formula  space group  theory  heat of formation [eV atom⁻¹]
NaLi$_2$Ni(CO$_3$)(PO$_4$)  P2$_1$  r2SCAN+U  -2.15
K$_2$ThSnTe$_4$  P2/m  r2SCAN+rVV10  -1.16
Na4WO5  P-1  DFT-r2SCAN  -2.18
Fr$_3$MnO$_4$  Imm2  r2SCAN+U+rVV10  -1.72
Zr4Al2S  C2/m  DFT-r2SCAN  -0.83
La$_{12}$MgFe$_6$  Im$\bar{3}$  DFT-r2SCAN  0.14
FeNi8Pd3  Pm  DFT-r2SCAN  0.04
BaPdAu  P$\bar{6}$m2  DFT-r2SCAN  -0.69
UCe4S10  #87  DFT-r2SCAN  -1.99
Ca2Pt4Ga3As  P-4m2  DFT-r2SCAN  -0.91
SrIrAl  P4/nmm  DFT-r2SCAN  -0.66
Ca$_2$IrH$_5$  I4mm  DFT-r2SCAN  -0.72